First-principles data

MgCrO4 (magnesium chromate(VI)) (#12), (010) face, 2 O (out of 6 O) termination above Mg, Cr, 4 O (out of 6 O) and Mg2Cr2O4 by DFT-r2SCAN -> E − E_VBM of occupied surface states 0.14 eV, direction-averaged surface stress (tensile positive) 0.9 N/m
Ba3Si2As4 (#15), (010) face, Ba termination above Ba and 2 As by r2SCAN+rVV10 -> E − E_VBM of occupied surface states 0.22 eV, direction-averaged surface stress (tensile positive) 0.6 N/m
monoclinic gadolinium sesquioxide (#12), (100) face, a half layer of O termination above GdO by DFT-r2SCAN -> E − E_VBM of occupied surface states 0.36 eV, direction-averaged surface stress (tensile positive) -0.2 N/m
KAuS2O8 (#15), (100) face, O termination above S, O and O by DFT-r2SCAN -> E − E_VBM of occupied surface states 0.40 eV, direction-averaged surface stress (tensile positive) 0.3 N/m
BiBaO2I (#63), (010) face, a half layer of I termination above Ba and Bi by DFT-r2SCAN -> E − E_VBM of occupied surface states 0.10 eV, direction-averaged surface stress (tensile positive) 0.1 N/m
La2Zr2O7 (lanthanum zirconium oxide) (#36), (010) face, LaO termination above O by DFT-r2SCAN -> E − E_VBM of occupied surface states 0.26 eV, direction-averaged surface stress (tensile positive) 0.4 N/m
WTiCoO6 (#163), (10-12) face, 2 O termination above 2 O and TiW by r2SCAN+U -> E − E_VBM of occupied surface states 0.23 eV, direction-averaged surface stress (tensile positive) 0.6 N/m
Sn2CaO5 (#2), (001) face, a half layer of Sn termination above O by DFT-r2SCAN -> E − E_VBM of occupied surface states 1.22 eV, direction-averaged surface stress (tensile positive) -1.5 N/m
In2TeS4 (I4/m), (100) surface, ending in 2 S over In2Te by r2SCAN+rVV10 -> E − E_VBM of occupied surface states 0.13 eV, direction-averaged surface stress (tensile positive) 0.0 N/m
chalcopyrite BeGeN2, (110) face, BeGeN2 termination above BeGeN2 by DFT-r2SCAN -> E − E_VBM of occupied surface states 0.37 eV, lowest empty surface level below the bottom of the conduction band 0.94 eV, direction-averaged surface stress (tensile positive) -0.4 N/m
KC6HO4Cl2·2H2O (#14), (10-1) face, H termination above O (out of CO), H (out of CHO2), KHO (out of KHOCl), Cl (out of KHOCl), H, CO, CHO2, CH2OCl, C, C2O, C2O, C, CH2OCl, CO2 (out of CHO2), C (out of CO) and KHOCl by r2SCAN+rVV10 -> E − E_VBM of occupied surface states 0.14 eV, direction-averaged surface stress (tensile positive) 0.0 N/m
orthorhombic zinc tantalate, (131) face, 2 O termination above O and 2 O by DFT-r2SCAN -> E − E_VBM of occupied surface states 0.36 eV, direction-averaged surface stress (tensile positive) 1.5 N/m
rutile nickelous fluoride (#136), (110) face, F termination above Ni2F2 by r2SCAN+U -> E − E_VBM of occupied surface states 0.85 eV, lowest empty surface level below the bottom of the conduction band 0.77 eV, direction-averaged surface stress (tensile positive) 0.5 N/m
Li4GeO4 (lithium orthogermanate) (#63), (111) face, Li termination above O and 2 Li by DFT-r2SCAN -> E − E_VBM of occupied surface states 0.19 eV, lowest empty surface level below the bottom of the conduction band 0.62 eV, direction-averaged surface stress (tensile positive) -0.2 N/m
perovskite calcium manganese oxide (#62), (001) face, 2 O termination above O by r2SCAN+U -> E − E_VBM of occupied surface states 0.30 eV, direction-averaged surface stress (tensile positive) 0.7 N/m
AlGeTe3 (#162), (10-11) face, Te termination above Al by r2SCAN+rVV10 -> E − E_VBM of occupied surface states 0.18 eV, direction-averaged surface stress (tensile positive) 0.3 N/m
Y2Se3 (diyttrium triselenide) (#70), (010) face, Y2Se3 termination above Y2Se3 by r2SCAN+rVV10 -> E − E_VBM of occupied surface states 0.14 eV, direction-averaged surface stress (tensile positive) 0.7 N/m
CoYSr3O6 (#167), (01-12) face, a half layer of Co termination above O by r2SCAN+U -> E − E_VBM of occupied surface states 0.17 eV, lowest empty surface level below the bottom of the conduction band 1.65 eV, direction-averaged surface stress (tensile positive) -1.1 N/m
Cs2KMoF6 (Fm-3m), (100) surface, ending in half a plane of Cs over F by r2SCAN+U -> E − E_VBM of occupied surface states 0.14 eV, direction-averaged surface stress (tensile positive) 0.3 N/m
alpha-zinc molybdenum oxide, (010) face, O termination above 2 O and Mo by DFT-r2SCAN -> E − E_VBM of occupied surface states 0.26 eV, direction-averaged surface stress (tensile positive) 0.6 N/m
Ca3C3Cl2 (#63), (130) face, Cl termination above Ca by DFT-r2SCAN -> E − E_VBM of occupied surface states 0.18 eV, direction-averaged surface stress (tensile positive) 0.8 N/m
Sr3SiO5 (strontium oxyorthosilicate) (#130), (101) face, a half layer of O termination above O by DFT-r2SCAN -> E − E_VBM of occupied surface states 0.45 eV, lowest empty surface level below the bottom of the conduction band 1.12 eV, direction-averaged surface stress (tensile positive) 0.6 N/m
CaAs2O6 (P-31m), (10-10) surface, ending in half a plane of CaO2 over As by DFT-r2SCAN -> E − E_VBM of occupied surface states 0.73 eV, lowest empty surface level below the bottom of the conduction band 0.11 eV, direction-averaged surface stress (tensile positive) 0.2 N/m
monoclinic hafnium(IV) oxide (#14), (001) face, O termination above O and Hf by DFT-r2SCAN -> E − E_VBM of occupied surface states 0.32 eV, direction-averaged surface stress (tensile positive) 3.2 N/m